First-principles data

At the PBE+D3(BJ) level, gold monobromide in P4$_2$/ncm (under biaxial strain of -2.4% in the (001) plane) shows a strain along the (001) plane normal of 3.043 %.